Computed values

formula; space group; expt.; theory; result
Cd2Mg4S5Se; P3m1; -; r2SCAN; "ρ_calc 3.223 g/cm^3; ⟨dNN⟩ 2.484 Å; unit cell dimension a 4.085 Å; c-axis lattice parameter 20.02 Å; mean distance between the magnesium site and the 4 closest atoms 2.476 Å"
Zr4MoC4; I4/m; -; r2SCAN; "ρ_calc 6.845 g/cm^3; ⟨dNN⟩ 2.200 Å; unit cell dimension a 7.215 Å; c-axis lattice parameter 4.743 Å; mean distance between the molybdenum site and the 4 closest atoms 2.198 Å"
ZrSn2SSe5; P3m1; -; r2SCAN+rVV10; "ρ_calc 5.423 g/cm^3; ⟨dNN⟩ 2.678 Å; unit cell dimension a 3.796 Å; c-axis lattice parameter 18.54 Å; mean distance between the zirconium site and the 6 closest atoms 2.644 Å"
Lu2NiGa; P4/mmm; -; r2SCAN; "ρ_calc 10.24 g/cm^3; ⟨dNN⟩ 2.892 Å; unit cell dimension a 3.331 Å; mean distance between the lutetium site and the 14 closest atoms 3.128 Å"
wurtzite MgTe; P63mc; density = 3.86 g/cm³ (wurtzite, calculated density), a = 4.529 Å (wurtzite); PBEsol; "ρ_calc 3.774 g/cm^3; ⟨dNN⟩ 2.788 Å; unit cell dimension a 4.562 Å; c-axis lattice parameter 7.414 Å; mean distance between the magnesium site and the 4 closest atoms 2.789 Å"
NiCu4Al2; R-3m; -; PBEsol; "ρ_calc 7.180 g/cm^3; ⟨dNN⟩ 2.493 Å; unit cell dimension a 2.644 Å; c-axis lattice parameter 42.03 Å; mean distance between the nickel site and the 12 closest atoms 2.556 Å"
BaSrYFeO6; F-43m; -; PBEsol; "ρ_calc 5.890 g/cm^3; ⟨dNN⟩ 2.086 Å; unit cell dimension a 8.068 Å; mean distance between the yttrium site and the 6 closest atoms 2.183 Å"
Fe4Ni2CdGa; P-4m2; -; r2SCAN; "ρ_calc 8.613 g/cm^3; ⟨dNN⟩ 2.507 Å; unit cell dimension a 4.116 Å; c-axis lattice parameter 5.950 Å; mean distance between the cadmium site and the 8 closest atoms 2.596 Å"
Fe2Au3Ge; P63/mmc; -; PBEsol; "ρ_calc 12.80 g/cm^3; ⟨dNN⟩ 2.481 Å; unit cell dimension a 5.539 Å; c-axis lattice parameter 7.570 Å; mean distance between the gold site and the 12 closest atoms 2.851 Å"
Ba5Se4Te; I4/m; -; HSE06; "ρ_calc 4.953 g/cm^3; ⟨dNN⟩ 3.290 Å; unit cell dimension a 10.61 Å; c-axis lattice parameter 6.729 Å; mean distance between the barium site and the 6 closest atoms 3.360 Å"
Pd8Pb2Bi; C2/m; -; r2SCAN; "ρ_calc 12.68 g/cm^3; ⟨dNN⟩ 2.764 Å; unit cell dimension a 15.09 Å; b-axis lattice constant 4.164 Å; c-axis lattice parameter 6.472 Å; interaxial angle β in the conventional cell 108.2 degrees"
SrYAuS3; C2/m; -; PBEsol; "ρ_calc 5.829 g/cm^3; ⟨dNN⟩ 2.649 Å; unit cell dimension a 17.38 Å; b-axis lattice constant 3.899 Å; c-axis lattice parameter 8.075 Å; interaxial angle β in the conventional cell 101.9 degrees"